CHCCC adsorbed on Sc/Si-terminated ScSi(010) (axes c < a < b)
functional: RPBE//rev-vdW-DF2
remark: the same calculation in rev-vdW-DF2 missed its lab check
energy of formation from CH4(g) and H2(g): 7.25 eV

AlN(10-10) with all Al on-top sites singly occupied by NH2 and all N on-top sites by H, band of the rock of NH2 bonded to Al and Hf (mixed with the antisymmetric Al-N stretch of NH bonded to three Al; one mode per cell) at the reacting site after the step N-H* + N-Hf(NH2)3* → (N)2Hf(NH2)2* + NH3 (earlier: HfCl4 binds at N-H and loses Cl as HCl, then NH3 replaces the grafted group's Cl with NH2, releasing HCl (three times)), 0.9 nm² per periodic cell
functional: r2SCAN+rVV10
remark: the product may have lower forms
fraction of the band's vibrational character from the assigned motion: 29 %

bulk AlAs (F-43m) in which Ge substitutes for 6.25% of the As (N_Ge = 1.4×10²¹ cm⁻³), periodically repeated neutral dopants, lattice constants fixed at the undoped r2SCAN values
functional: r2SCAN
remark: the same calculation in HSE06 missed its lab check
change in m_opt with SOC relative to without SOC (undoped host, RBA, matched hole density): 22 %

amorphous InGaO_x (In/Ga = 2/1), Ga atom (bonded to 4 O at 1.79 to 2.01 Å), quenched structure 3, no defects
functional: r2SCAN
remark: such values missed their lab check; a learned potential made the glass
C_Q (e²qQ/h) of ⁷¹Ga: 28.8 MHz
quadrupole asymmetry parameter η: 0.42

uncoated rutile-phase TiO2(110), ordered monolayer of the carboxylic acid C12H22O2 (R-COOH → RCOO* + H*, R = undec-10-enyl, H* on a surface anion), grafting density 5.23 molecules/nm², 2 per simulation cell
functional: rev-vdW-DF2
remark: this kind of calculation missed its lab check; sensitive to the slab's thickness; such changes were mostly too negative; not every molecule is bonded to the surface; protons moved, so the layer isn't quite the equation's product
work function shift relative to the uncoated surface, from the vacuum potential step in the absence of band bending: -1.55 eV

aqueous [Mn(C2O4)2(H2O)2]²⁻, distorted octahedral, sextet, ligand bound by 4 carboxyl O; ligand, in any protonation state: oxalate
functional: ωB97M-V/SMD//B3LYP-D4 with no outer waters
partial charge on Mn from IAO population analysis: 1.43 e
mean intrinsic atomic orbital charge per oxalate ligand: -1.78 e
mean IAO charge of the aqua ligands: 0.07 e
IAO partial charge of the most positively charged hydrogen atom: 0.428 e
integrated spin density on Mn: 4.78

cubic Y2O3 (Ia-3), S migration by the vacancy mechanism, path: the lowest for long-range travel, on O's site, paired with a vacancy of O, charge +2
functional: r2SCAN
remark: a rival form or path lies close; not checked against measurements
minimum eigenvalue of ΔPij = Pij(saddle) − ⟨Pij(ground state)⟩, averaged over orientations, P being the elastic dipole tensor (positive for expansion): -8.9 eV
intermediate principal component of the activation elastic dipole, saddle point minus orientation-averaged ground state (positive if it expands the crystal): 7.6 eV
largest principal value of the saddle-point elastic dipole tensor relative to the orientationally averaged ground-state dipole tensor (positive for lattice expansion): 11.3 eV

wurtzite AlN with Hf on 6.25% of the cation sites and compensating vacancies on 2.08% of the cation sites, (0001) film at -1% biaxial strain, one quasi-random Al44Hf3N48 cell, uniform polarization reversal through the layered hexagonal structure
functional: r2SCAN+rVV10
volume per cation at the transition state: 19.02 Å3
c/a ratio at the transition state: 1.464
calculated energy band gap (at the transition state): 3.17 eV

amorphous GaZnO_x (Ga/Zn = 1/2), Zn atom (bonded to 4 O; 3.51 Å from the defect) at an O vacancy holding one H (charge +1; as H on metal; the missing O was bonded to 1 Ga and 3 Zn; nearest metals Zn at 1.8 Å, Zn at 1.9 Å, Zn at 2.8 Å, Ga at 3.0 Å and Zn at 3.2 Å)
functional: r2SCAN
remark: such values missed their lab check; a learned potential made the glass; includes a lasting rearrangement of the glass
⁶⁷Zn NMR quadrupolar coupling parameter C_Q: -39.4 MHz
quadrupole asymmetry parameter η: 0.70

thermal ALD W on W(110), pulse sequence W(CO)6 → O2 → H2, doses: 10 Pa for 2 s then 100 Pa for 10 s then 100 Pa for 10 s, with 5 s purges
functional: a mean-field microkinetic model on rev-vdW-DF2 (worse than guessing on published processes)
remark: this model missed its lab check; the model has no sink for the precursor's carbon, so any that stays limits growth; saturation is unsure, as dense layers rebuild the surface; self-limited growth, with solid W17O47 favoured
net W deposition per ALD cycle at 200 °C: 1.9 atoms/nm²
net W deposition per ALD cycle at 300 °C: 1.4 atoms/nm²

aqueous SiF3-OSi(OH)3 + OH⁻ reaction (Si–O cleavage, SiO2 cluster model), 4 extra explicit H2O, [etchant] = 1 M, associative pathway
functional: ωB97M-V/SMD//B3LYP-D4
remark: this method missed its lab check
electronic energy of the fourth transition state relative to the separated reactants (Si-O breaks and 2 H transfers): -110.0 kJ/mol
electronic energy ΔE of the product complex referenced to the free reactants: -167.9 kJ/mol

breakdown of Al(CH3)Cl2 already adsorbed on cobalt (0001) into AlCl2* and CH3*
functional: optB88-vdW//rev-vdW-DF2
remark: this method puts whole depositions too far uphill; a bond is so stretched that an adsorbate may be little more than its pieces
surface reaction energy ΔE, each adsorbate in its own cell: 0.14 eV

Si, substitutional arsenic impurity next to a substitutional antimony impurity, net spin moment: 1 μB for charge +1, 0 μB for charge 0
functional: r2SCAN
remark: it has rearranged away from the named sites; the pair isn't bound at some charges; such values missed their lab check
reorganization energy in charge state +1, from the optimized geometry of charge state 0: 0.68 eV

reaction Al(N(CH3)2)(acac)* → Al(acac)* + N(CH3)2* on Al-terminated NiAl(100), acac: acetylacetonate
functional: optB88-vdW//rev-vdW-DF2
remark: this method puts whole depositions too far uphill
surface reaction energy ΔE, each adsorbate in its own cell: 0.36 eV

a-Al2O3/a-In3GaZn2O8 stack, Al atom (bonded to 4 O at 1.74 to 1.80 Å; 4.0 Å from the defect's centre; 4.9 Å into the amorphous Al2O3 from the interface) at an O vacancy with added H (charge +3; 4.7 Å into the amorphous Al2O3 from the interface) in a stack
functional: HSE06 ΔSCF
remark: atoms' shifts narrowly missed their lab check; one small model of the interface; includes a wider rearrangement of the stack; atoms move off their sites; the passivant doesn't stay bonded at the defect; the frozen core made Al's shifts 12% off in test molecules
ΔEB(Al 2p) relative to the same atom in the defect-free system: 1.29 eV

the reaction Al(CH3)3* → Al(CH3)2* + CH3* on Al-terminated RuAl(100) precovered with 1.9 dmbd per nm², 1.61 nm² cell, dmbd: 2,3-dimethylbutadiene
functional: harmonic transition-state theory on optB88-vdW//rev-vdW-DF2
remark: the same calculation in rev-vdW-DF2 missed its lab check on clean surfaces' barriers
log10 k_fwd (s⁻¹) at 200 °C: 1.9
log10 k_fwd (s⁻¹) at 300 °C: 3.9
log10 k_fwd (s⁻¹) at 400 °C: 5.3
log10 of the reactive uptake coefficient at 300 °C, excluding site blocking by the layer: -5.7